Computed values

ZnSnSSe, In(Zn) center in a sheet, substitution level 1/9 | HSE06 (remark: doubtful: the k-mesh, or the interpolation on it, may be too coarse) | electron affinity χ 4.1 eV
La2Cs2SeSTe2 (space group Pm) | PBEsol | ΔE_mix vs. R3m LaCsSeTe and R3m LaCsSTe 1.457 meV/atom
PtTiSe3Te (space group P3m1, trigonal), neutral Se(Te) center, 24 atoms/cell | rVV10 | D(E) averaged from about 0.4 eV below to about 0.4 eV above EF 0.505 states/eV per atom
GaPtZr (space group P-62m, hexagonal) | PBEsol | atomic volume 17 A^3/atom
AlCoRuTa (space group F-43m, cubic), Ni(Co) center, substitution level 1/8 | HSE06 (remark: doubtful) | energy of substitution 0.1 eV
AuLaBaTe3 (space group P21/m, monoclinic), neutral V(Ba) center, 24 atoms/cell | PBEsol | mean radial displacement of the defect's first coordination shell (positive outward) 0.003 Å | maximum host-atom displacement Δr_max 0.102 Å
Zn2Au2Pd5(001) surface (space group C2/m, monoclinic), 11.3 Å thick layer | r2SCAN | γ_surf 1.4 J m⁻²
CuZr2Hf(110) surface (space group P4/mmm, tetragonal), 4.4 Å thick layer | mBEEF (remark: doubtful: it includes the strain energy of another functional's geometry) | γ_surf 1.5 J m⁻²